Calculated properties

compound & space group & system & theory & remark & result \\
\hline
monoclinic HfO$_2$ & P2$_1$/c, No. 14 & pair made of F at an interstitial site and F substituting for O (F$_{i}$–F$_{O}$), net charge +1, electron spin 1/2, host O site with 3 bonds to Hf averaging 2.08 Å, symmetry close to C1 & PBEsol on HSE06 geometries & a lower, rearranged state exists & sum of F atomic spin populations 0.09 electrons; sum of Hf atomic spin populations -0.01 electrons; sum of O atomic spin populations 0.92 electrons \\
quartz (SiO$_2$) & P3$_2$21, No. 154 & pair made of H at an interstitial site and F at an interstitial site (H$_{i}$–F$_{i}$), charge state +1, total spin 1/2, approximate point group C1 & DD-PBE0 on HSE06 geometries & HSE06, which gave the structure, may spread the hole too far & sum of F atomic spin populations 0.11 electrons; sum of H atomic spin populations 0.00 electrons; sum of O atomic spin populations 0.91 electrons; sum of Si atomic spin populations -0.02 electrons \\
α-GaN & - & F substituting for N (F$_{N}$), q = +1, S = 1/2, approximate Cs symmetry & DD-PBE0 on HSE06 geometries & this charge is never the stable one & sum of F atomic spin populations 0.13 electrons; sum of Ga atomic spin populations 0.51 electrons; sum of N atomic spin populations 0.36 electrons \\
bixbyite In2O3 & Ia-3 & F on O's site next to interstitial F, charge +1, spin 1/2, about C1 symmetry & PBEsol on HSE06 geometries & - & sum of F atomic spin populations 0.03 electrons; sum of In atomic spin populations 0.00 electrons; sum of O atomic spin populations 0.97 electrons \\
sinoite (Si$_2$N$_2$O) & - & pair made of H at an interstitial site and F substituting for O (H$_{i}$–F$_{O}$), q = -1, S = 1/2, approximate Cs symmetry & HSE06 & this charge is never the stable one & sum of F atomic spin populations 0.07 electrons; sum of H atomic spin populations 0.19 electrons; sum of N atomic spin populations 0.17 electrons; sum of O atomic spin populations 0.04 electrons; sum of Si atomic spin populations 0.53 electrons \\